amorphous InGaZnO₄, O atom (bonded to 2 Ga and 1 Zn; 3.92 Å from the defect) at interstitial H (charge +1; as a hydroxyl; nearest metals Ga at 2.3 Å, Zn at 2.5 Å, Zn at 2.5 Å, In at 2.6 Å and Zn at 2.7 Å) / DFT (r2SCAN) (remark: not checked against measurements; a learned potential made the glass; without the cell's charged background, about 0.2 eV higher per unit of positive charge; with the core hole its sign may differ) / O 1s binding energy shift in the initial-state approximation, relative to the O mean in the pristine film 0.11 eV / O 1s binding energy shift in the initial-state approximation, relative to the same atom without the defect 0.16 eV